compound	space group	case	method	remark	result
amorphous indium-zinc oxide (2:1 In:Zn)	-	In atom (with a share of the trapped electrons; neighbours O at 2.05, 2.17, 2.19 and 2.40 Å; nearest metal In at 2.94 Å; 1.55 Å from the defect) at an O vacancy (charge 0; the missing O was bonded to 2 In and 1 Zn; nearest metals In at 1.5 Å, In at 1.9 Å, Zn at 2.1 Å, Zn at 3.6 Å and In at 3.6 Å)	LAK on r²SCAN geometries	such values missed their lab check, which had only other elements; a learned potential made the glass; includes a lasting rearrangement of the glass	¹¹⁵In C_Q -214 MHz; asymmetry parameter η of the electric field gradient tensor 0.23
clean Pd(111)	-	C atom (in C2H6Al; bonded to 3 H and Al, and to Pd of the surface) of the adsorbed product of the step AlMe3 → AlMe2* + Me*, areal coverage of 0.95 per square nanometer	PBEsol ΔSCF on r²SCAN+rVV10 geometries	its lab check passed, but had no case like this; the product may have lower forms	C 1s BE (vs. EF, one-point calibration to experiment) 283.46 eV
hexagonal niobium diboride	P6/mmm, No. 191	titanium diffusion via vacancies, occupying the Nb lattice site, associated with a missing Nb atom	optB86b-vdW on r²SCAN geometries	not checked against measurements; activation energies built on it missed their lab check	activation energy for migration within the (001) plane 6.04 eV; upper bound on the migration barrier for three-dimensional diffusion 8.44 eV; maximum saddle-point energy of the dopant-moving jumps, with the lowest dopant–vacancy pair as zero 5.10 eV
hydroxylated monoclinic HfO2(-111), with 2.3 terminal OH and 2.3 bridging OH per nm²	-	Hf atom (in C9H23HfN3; bonded to 3 N, and to 2 O of the surface) of the adsorbed product of the step O-Hf(NEtMe)3* + O → O-Hf(NEtMe)2(NMeCHMe)* + OH (earlier: Hf(NEtMe)4 binds at O-H and loses NEtMe as HNEtMe), coverage 0.76 per nm²	HSE06 ΔSCF on r²SCAN+rVV10 geometries	its lab check passed, but had no case like this; its calibration, in a metal, may not carry over; the product may have lower forms; less sure for a transition metal in a compound	Hf 4f7/2 core ionization energy (relative to the vacuum level of the surface with no adsorbate, calibrated using one experimental peak) 20.21 eV
bare Pt(111)	-	reaction NMe2* → MeN=CH2* + H* (ligand's decomposition on a metal; following HNMe2 → NMe2* + H), 1.07 nm² cell	r²SCAN+rVV10	its electronic state is in doubt	Bader partial charge of the reacting platinum atom at the transition state 0.20 e; Bader partial charge of the reacting carbon atom at the transition state 0.53 e; Bader partial charge of the reacting nitrogen atom at the transition state -1.07 e; Bader partial charge of the reacting hydrogen atom at the transition state 0.01 e
amorphous SiO2 with 4.1 F per nm²	-	etch step (*O)2SiF2 + CF3(g) → (*O)SiF2• + *OCF3 (CF3• breaking the Si-O back bond, from the O side; once the site has reacted with 1 HF), at a site where one Si atom starts bonded to F at 1.56, F at 1.57, O at 1.60, O at 1.60 Å, 1.45 nm² cell	transition-state theory on rev-vdW-DF2//r²SCAN+rVV10	r2SCAN+rVV10 missed its lab check on barriers; one patch of a glass that a learned potential made; one site of one small amorphous model; semilocal DFT tends to lower or remove radicals' barriers; the surface is metastable, as it has a lower form	log10 of the first-order rate constant in s⁻¹ for reaction of the adsorbed reactant at 25 °C -42.5; log10 of the first-order rate constant in s⁻¹ for reaction of the adsorbed reactant at 250 °C -19.2
tetragonal moly disilicide	I4/mmm, No. 139	freestanding (101) thin film (t = 1.19 nm), 12 atomic layers thick, terminated on each side by Si 0.99 Å above the next Mo plane before relaxation, ordered top-side H adsorption at 7.4×10¹⁴ atoms/cm², [1-1-1] transport at 300 K	r²SCAN	not checked against measurements	ballistic electrical conductance per unit transverse length 4.24 G₀/nm; G_ballistic/A 0.277 ×10¹⁵ S/m²; area-normalized ballistic conductance relative to bulk 2.05; conductivity ratio σ/σ_bulk assuming equal, constant relaxation times 1.14; ballistic conductance ratio G/G_clean (same crystallographic direction) 0.681
a shorted capacitor of polar (Pca21) ZrO2 (111) between Au(111) electrodes	-	6 cation planes thick, fcc Au strained to fit the film, abrupt single-domain model, polarization counted from cubic fluorite	TASK on r²SCAN+rVV10 geometries	the same calculation in HSE06 missed its lab check; the electrode is strained by up to 6.8%; an electrode reconstructed	electron Schottky barrier height with polarization pointing away from the interface 2.61 eV; electron barrier height for polarization directed toward the interface 2.21 eV; hole Schottky barrier height with polarization pointing away from the interface 2.51 eV; Schottky barrier for holes ΦBp (P toward the contact) 2.91 eV